Interstitial Si in zinc-blende GaSb in F-43m was studied in DD-RSH-CAM, where its nearest-neighbour distance d_NN of Si (neighbour: Ga), charge +2 equals 2.74 Å, its nearest-neighbour distance d_NN of Si (neighbour: Ga), charge 0 equals 2.52 Å and its nearest-neighbour distance d_NN of Si (neighbour: Ga), charge -1 equals 2.35 Å.